Simulation summary

Formula	Symmetry	Functional	Result
Li2MgHgI6	R3	r²SCAN with spin–orbit coupling	SOC-induced valence-band spin splitting 4 meV; k-linear spin-splitting coefficient of the valence band 0.11 eV Å; spin-orbit-induced spin splitting in the conduction band 61 meV
AuIrS2	R-3m	r²SCAN with spin–orbit coupling	SOC-induced valence-band spin splitting 0.00 meV; k-linear spin-splitting coefficient of the valence band 0.00 eV Å; spin-orbit-induced spin splitting in the conduction band 0.00 meV; k-linear conduction-band spin-splitting coefficient 0.00 eV Å
brookite TiO₂	-	r²SCAN with spin–orbit coupling	SOC-induced valence-band spin splitting 0.00 meV; k-linear spin-splitting coefficient of the valence band 0.00 eV Å; spin-orbit-induced spin splitting in the conduction band 0.00 meV; k-linear conduction-band spin-splitting coefficient 0.00 eV Å
Rb₂BaPt₂C₈N₈	P4/mmm	r²SCAN with spin–orbit coupling	SOC-induced valence-band spin splitting 0.00 meV; k-linear spin-splitting coefficient of the valence band 0.00 eV Å; spin-orbit-induced spin splitting in the conduction band 0.00 meV; k-linear conduction-band spin-splitting coefficient 0.00 eV Å
Cs₂SiTeSeS	C2/m	r²SCAN with spin–orbit coupling	SOC-induced valence-band spin splitting 0.00 meV; k-linear spin-splitting coefficient of the valence band 0.00 eV Å; spin-orbit-induced spin splitting in the conduction band 0.00 meV; k-linear conduction-band spin-splitting coefficient 0.00 eV Å
RbLiB2Br8	R-3	r²SCAN with spin–orbit coupling	SOC-induced valence-band spin splitting 0.00 meV; k-linear spin-splitting coefficient of the valence band 0.00 eV Å; spin-orbit-induced spin splitting in the conduction band 0.00 meV; k-linear conduction-band spin-splitting coefficient 0.00 eV Å
rubidium magnesium bromide RbMgBr₃	P6₃/mmc	r²SCAN with spin–orbit coupling	SOC-induced valence-band spin splitting 0.00 meV; k-linear spin-splitting coefficient of the valence band 0.00 eV Å; spin-orbit-induced spin splitting in the conduction band 0.00 meV; k-linear conduction-band spin-splitting coefficient 0.00 eV Å
barium strontium magnesium selenide BaSrMgSe₃	Pnma	r²SCAN with spin–orbit coupling	SOC-induced valence-band spin splitting 0.00 meV; k-linear spin-splitting coefficient of the valence band 0.00 eV Å; spin-orbit-induced spin splitting in the conduction band 0.00 meV; k-linear conduction-band spin-splitting coefficient 0.00 eV Å
Nb₃Sb₂Te₅	I4̄3m	r²SCAN with spin–orbit coupling	SOC-induced valence-band spin splitting 14 meV; spin-orbit-induced spin splitting in the conduction band 0.00 meV
cesium gold phosphide CsAuP	Cmce	r²SCAN with spin–orbit coupling	SOC-induced valence-band spin splitting 0.00 meV; k-linear spin-splitting coefficient of the valence band 0.00 eV Å; spin-orbit-induced spin splitting in the conduction band 0.00 meV; k-linear conduction-band spin-splitting coefficient 0.00 eV Å
K2CuSb	Cmcm	r²SCAN with spin–orbit coupling	SOC-induced valence-band spin splitting 0.00 meV; k-linear spin-splitting coefficient of the valence band 0.00 eV Å; spin-orbit-induced spin splitting in the conduction band 0.00 meV; k-linear conduction-band spin-splitting coefficient 0.00 eV Å
Cs2YbIBrCl2	I4mm	r²SCAN with spin–orbit coupling	SOC-induced valence-band spin splitting 0.00 meV; spin-orbit-induced spin splitting in the conduction band 0.00 meV